DFT results

According to PBEsol (partly with r2SCAN force constants) + T-matrix and Boltzmann transport, As incorporated on the B sublattice (As_B) in boron nitride [F-43m] (electrically neutral, 1x10^20 defects/cc) (remark: the same calculation in r2SCAN missed its lab check; from a small supercell, whose images affect the defect strongly) has an average mass-only phonon-defect scattering rate at 3 THz of 0.80 ns⁻¹, an average mass-only phonon-defect scattering rate at 4 THz of 3.3 ns⁻¹, an average mass-only phonon-defect scattering rate at 6 THz of 45 ns⁻¹, an average mass-only phonon-defect scattering rate at 8 THz of 500 ns⁻¹, an average mass-only phonon-defect scattering rate at 12 THz of 94 ns⁻¹ and an average mass-only phonon-defect scattering rate at 16 THz of 66 ns⁻¹.